a shorted capacitor of polar (Pca21) Hf0.5Zr0.5O2 (001) between Ti-ended TiN(111) electrodes, 8 cation planes thick, ordered alloy, rock-salt TiN strained to fit the film, abrupt single-domain model, polarization counted from cubic fluorite, with Sc in place of all the outermost cations and 1/2 O removed for each outermost cation at its top interface, polarized away from the top interface
functional: RPBE on r2SCAN+rVV10 geometries
remark: not checked against measurements; the film became distorted at an interface
electric field in the film perpendicular to the interfaces (positive in the polarisation direction): -8.7 MV/cm